Simulation summary

CuCo2MnGe2 (space group P-3m1) by DFT-PBEsol -> ΔHf -0.13 eV/atom
beta-TaNO (space group P21/c) by AM05 -> ΔHf -2.10 eV/atom
monoclinic Ni4GeSi3 (space group Pm) by PET-OMat-S (machine-learned potential) -> ΔHf -0.42 eV/atom
orthorhombic PbHfCSn (space group Pmm2) by PBE+D3(BJ) -> ΔHf 0.37 eV/atom